Calculated properties

DFT-r2SCAN predicts that Li2VMo3N6 (space group P6322) has a bulk modulus K of 254 GPa. r2SCAN+rVV10 predicts that CaLuAgTe3 (calcium lutetium silver telluride) (space group P2_1/m) has a bulk modulus K of 43 GPa. DFT-r2SCAN predicts that Mg3CrRu2 intermetallic (space group I-4m2) has a bulk modulus K of 83 GPa. DFT-r2SCAN predicts that SbAsS3 (space group P21/c) has a bulk modulus K of 13 GPa. r2SCAN+rVV10 gives NbVSe6 (niobium vanadium selenide) (space group Pm) a bulk modulus K of 43 GPa. DFT-r2SCAN gives CrLi4N10Si5 (space group Cm) a bulk modulus K of 152 GPa. r2SCAN+U+rVV10 gives Fe12Si2O21(OH)2 (space group C2) a bulk modulus K of 107 GPa. DFT-r2SCAN predicts that CrTi2N3 (chromium titanium nitride) (space group Immm) has a bulk modulus K of 275 GPa.